Simulation summary

formula, symmetry, case, theory, remark, result
zircon-type hafnium orthosilicate, -, "manganese-on-hafnium substitution, total magnetic moment 4 μB for q = -1 and 5 μB for q = -2", HISS, -, generalised configuration coordinate offset ΔQ between the -1 and -2 charge states 2.97 amu^½ Å; largest single-atom relaxation between charge states -1 and -2 0.19 Å
interstitial O near the interface of SiO2 with the ±c faces of 4H-SiC, -, "5.0 Å past interface 2 into amorphous SiO2 on the 4H-SiC(000-1) C face, bonds to 2 Si when charged 0, to 2 Si when charged -2", DFT-HSE06, one site in one model; includes a wider rearrangement of the stack; the defect moves or rebonds away from this site; not converged with the cell's size; its depth differs with its charge; this method missed its lab check; includes rebonding, mass-weighted structural difference between the equilibrium geometries in charge states -1 and -2 15.5 amu^½ Å
interstitial H near the Ge(001)/HfO2 interface, -, "d = 5.3 Å into Ge, interface 2, lower Ge (001)/HfO2, q = +1: bonded to 2 Ge, q = -1: bonded to 1 Ge", DFT-HSE06, one site in one model; a metastable level; this method missed its lab check; includes rebonding, mass-weighted structural difference between the equilibrium geometries in charge states 0 and -1 10.1 amu^½ Å
interstitial oxygen near the interface between amorphous SiO2 and the underlying amorphous InGaZnO4, -, "defect 4.7 Å deep in amorphous InGaZnO4 from interface 1, attached to 1 In, 1 O and 1 Zn when its charge is +2, to 1 Ga, 1 In and 1 Zn when it is -2", DFT-HSE06, one site in one model; the glass itself may hold the carrier; not converged with the cell's size; this method missed its lab check; includes rebonding, mass-weighted structural difference between the equilibrium geometries in charge states 0 and -2 22.4 amu^½ Å
theta-Al2O3, C2/m, "Mg on Al's site, on the Al site with 6 O neighbours at a mean 1.93 Å, net spin 2 μB at charge +1 and 1 μB at charge 0", DD-r²SCAN, -, generalised configuration coordinate offset ΔQ between the +1 and 0 charge states 1.73 amu^½ Å; largest single-atom relaxation between charge states +1 and 0 0.19 Å
alpha-quartz SiO2, P3221, "B on Si's site next to Ge on Si's site, net spin 1 μB at charge 0 and 0 μB at charge -1", HISS, -, generalised configuration coordinate offset ΔQ between the 0 and -1 charge states 4.48 amu^½ Å; largest single-atom relaxation between charge states 0 and -1 0.60 Å
wurtzite gallium(III) nitride, -, "interstitial iron, total magnetic moment 5 μB for q = +3 and 4 μB for q = +2", HISS, -, generalised configuration coordinate offset ΔQ between the +3 and +2 charge states 1.36 amu^½ Å; largest single-atom relaxation between charge states +3 and +2 0.09 Å
monoclinic hafnium dioxide, "P21/c, #14", "interstitial fluorine adjacent to a calcium-on-hafnium substitution, net magnetization 1 μB (q = -2), 0 μB (q = -3), metastable geometry for q = -3", HISS, one charge is never the lowest (negative U), generalised configuration coordinate offset ΔQ between the -2 and -3 charge states 3.42 amu^½ Å; largest single-atom relaxation between charge states -2 and -3 0.36 Å
2H-aluminum nitride, -, "aluminum vacancy adjacent to a magnesium-on-aluminum substitution, net magnetization 2 μB (q = +2), 1 μB (q = +1), metastable geometry for q = +1", DD-r²SCAN, the same atoms are lower as another defect; one charge is never the lowest (negative U), generalised configuration coordinate offset ΔQ between the +2 and +1 charge states 1.15 amu^½ Å; largest single-atom relaxation between charge states +2 and +1 0.10 Å
an O vacancy near the interface of amorphous SiO2 on β-Ga2O3(-201), -, "1.3 Å into the amorphous SiO2 from interface 2, at a site bonded to 2 Si", DFT-HSE06, one site in one model; this method missed its lab check; includes rebonding, mass-weighted structural difference between the equilibrium geometries in charge states +2 and 0 21.6 amu^½ Å
carbon, "Fd-3m, #227", "substitutional silver atom, total magnetic moment 1 μB for q = +2 and 2 μB for q = +1", DFT-HSE06, the spin is unsure, generalised configuration coordinate offset ΔQ between the +2 and +1 charge states 1.20 amu^½ Å; largest single-atom relaxation between charge states +2 and +1 0.10 Å
H interstitial near the Al2O3/In0.5Ga0.5As(110) interface, -, "0.1 Å into the In0.5Ga0.5As from interface 2, the lower (110) face of In0.5Ga0.5As against Al2O3, bonded to 1 As at charge +1, bonded to 1 Ga at charge -1", DFT-HSE06, one site in one model; one charge is only metastable; its depth differs with its charge; this method missed its lab check; includes rebonding, mass-weighted structural difference between the equilibrium geometries in charge states +1 and 0 10.2 amu^½ Å
4H-silicon carbide, -, "silicon vacancy adjacent to a scandium-on-silicon substitution, kk configuration on Si sites, total magnetic moment 1 μ_B for q = 0 and 2 μ_B for q = -1", DD-r²SCAN, the same atoms are lower as another defect; the spin is unsure; may be a broken-symmetry spin state, generalised configuration coordinate offset ΔQ between the 0 and -1 charge states 1.03 amu^½ Å; largest single-atom relaxation between charge states 0 and -1 0.19 Å
O vacancy near the amorphous Al2O3/β-Ga2O3(-201) interface, -, "3-coordinated site (all Al) in amorphous Al2O3, 5.0 Å away from interface 1", DFT-HSE06, one site in one model; one charge is only metastable; a lower structure may be missing; this method missed its lab check; includes rebonding, mass-weighted structural difference between the equilibrium geometries in charge states +2 and 0 9.2 amu^½ Å
an As vacancy near the interface of pseudomorphic In0.5Ga0.5P on GaAs(001), -, "2.1 Å into the GaAs from interface 1, at a site bonded to 4 Ga", DFT-HSE06, one site in one model; one charge is only metastable; this method missed its lab check, mass-weighted structural difference between the equilibrium geometries in charge states +3 and +1 14.2 amu^½ Å
baddeleyite (zirconium oxide), -, "copper-on-zirconium substitution, total magnetic moment 1 μB for q = 0 and 0 μB for q = -1", DD-r²SCAN, the spin is unsure, generalised configuration coordinate offset ΔQ between the 0 and -1 charge states 2.80 amu^½ Å; largest single-atom relaxation between charge states 0 and -1 0.18 Å
bixbyite In2O3, Ia-3, "N on O's site, net spin 2 μB at charge +3 and 1 μB at charge +2", HISS, -, generalised configuration coordinate offset ΔQ between the +3 and +2 charge states 3.70 amu^½ Å; largest single-atom relaxation between charge states +3 and +2 0.27 Å
near-interface O vacancy in SiO2/Si(111), -, "2-coordinated site (all Si) in amorphous SiO2, 4.5 Å away from interface 1", DFT-HSE06, one site in one model; one charge is only metastable; this method missed its lab check; includes rebonding, mass-weighted structural difference between the equilibrium geometries in charge states +1 and 0 10.5 amu^½ Å
zinc-blende indium(III) phosphide, -, "phosphorus self-interstitial, total magnetic moment 0 μB for q = +1 and 1 μB for q = 0", DD-r²SCAN, -, generalised configuration coordinate offset ΔQ between the +1 and 0 charge states 15.61 amu^½ Å; largest single-atom relaxation between charge states +1 and 0 1.27 Å
CaF2, Fm-3m, "Y on Ca's site, net spin 0 μB at charge +1 and 1 μB at charge 0", DFT-HSE06, one charge is never the lowest (negative U), generalised configuration coordinate offset ΔQ between the +1 and 0 charge states 2.59 amu^½ Å; largest single-atom relaxation between charge states +1 and 0 0.17 Å
β-silicon nitride, "P63/m, #176", "interstitial hydrogen adjacent to a magnesium-on-silicon substitution, net magnetization 1 μB (q = 0), 0 μB (q = -1), metastable geometry for q = 0", DFT-r2SCAN, depends on the cell's size, generalised configuration coordinate offset ΔQ between the 0 and -1 charge states 0.30 amu^½ Å; largest single-atom relaxation between charge states 0 and -1 0.03 Å
zinc-blende ZnS, -, "chromium-on-zinc substitution, total magnetic moment 3 μB for q = +1 and 4 μB for q = 0", DD-r²SCAN, -, generalised configuration coordinate offset ΔQ between the +1 and 0 charge states 2.58 amu^½ Å; largest single-atom relaxation between charge states +1 and 0 0.18 Å
α-beryllia, -, "lithium-on-beryllium substitution, total magnetic moment 2 μB for q = +1 and 1 μB for q = 0", DFT-HSE06, -, generalised configuration coordinate offset ΔQ between the +1 and 0 charge states 1.00 amu^½ Å; largest single-atom relaxation between charge states +1 and 0 0.15 Å
cubic yttrium(III) oxide, -, "copper-on-yttrium substitution, Y site, CN = 6 (O), d_avg = 2.28 Å, M = 2 μB (q = 0), 1 μB (q = -1), metastable at q = -1", HISS, -, generalised configuration coordinate offset ΔQ between the 0 and -1 charge states 3.05 amu^½ Å; largest single-atom relaxation between charge states 0 and -1 0.40 Å
rutile stannic oxide, -, "gold-on-tin substitution, total magnetic moment 0 μB for q = +1 and 1 μB for q = 0", HISS, -, generalised configuration coordinate offset ΔQ between the +1 and 0 charge states 1.80 amu^½ Å; largest single-atom relaxation between charge states +1 and 0 0.21 Å
interstitial oxygen near the interface between amorphous Al2O3 and the underlying amorphous In3GaZn2O8, -, "6.2 Å inside amorphous In3GaZn2O8 from interface 2, 1×In + 2×O bonding in charge state +2, 2×In + 1×Zn in charge state -2", DFT-HSE06, one site in one model; a metastable level; not converged with the cell's size; this method missed its lab check; includes rebonding, mass-weighted structural difference between the equilibrium geometries in charge states +2 and +1 10.6 amu^½ Å
beta-gallia, "C2/m, #12", "gallium vacancy adjacent to a magnesium-on-gallium substitution, Ga sites: CN = 4 to O, d_avg = 1.84 Å, and CN = 6 to O, d_avg = 2.00 Å, M = 2 μB (q = -2), 1 μB (q = -3), metastable at q = -3", DD-r²SCAN, the pair isn't bound at some charges; its two charges lie on unlike sites, generalised configuration coordinate offset ΔQ between the -2 and -3 charge states 2.43 amu^½ Å; largest single-atom relaxation between charge states -2 and -3 0.17 Å
2H-MoS2, P63/mmc, "Cl on S's site, net spin 0 μB at charge +1 and 1 μB at charge 0", DFT-r2SCAN, -, generalised configuration coordinate offset ΔQ between the +1 and 0 charge states 1.55 amu^½ Å; largest single-atom relaxation between charge states +1 and 0 0.16 Å
HZO, "Pc, #7", "interstitial hydrogen adjacent to an oxygen vacancy, O site, CN = 1 Hf + 2 Zr, ⟨d⟩ = 2.11 Å, M = 0 μB (q = +1) and 1 μB (q = 0)", HISS, one charge is never the lowest (negative U), generalised configuration coordinate offset ΔQ between the +1 and 0 charge states 2.12 amu^½ Å; largest single-atom relaxation between charge states +1 and 0 0.17 Å
tetragonal strontium titanium oxide, "I4/mcm, #140", "cadmium-on-titanium substitution, total magnetic moment 1 μB for q = -1 and 0 μB for q = -2", DFT-r2SCAN, one charge is never the lowest (negative U); one charge would lose its carrier to a band; depends on the cell's size; may include a distortion of the host itself, generalised configuration coordinate offset ΔQ between the -1 and -2 charge states 1.38 amu^½ Å; largest single-atom relaxation between charge states -1 and -2 0.07 Å
rutile germanium oxide, "P42/mnm, #136", "chromium-on-germanium substitution, total magnetic moment 1 μB for q = +1 and 2 μB for q = 0", HISS, -, generalised configuration coordinate offset ΔQ between the +1 and 0 charge states 0.96 amu^½ Å; largest single-atom relaxation between charge states +1 and 0 0.06 Å
3C-gallium(III) phosphide, -, "molybdenum-on-gallium substitution, total magnetic moment 1 μB for q = 0 and 0 μB for q = -1", DFT-r2SCAN, -, generalised configuration coordinate offset ΔQ between the 0 and -1 charge states 0.91 amu^½ Å; largest single-atom relaxation between charge states 0 and -1 0.03 Å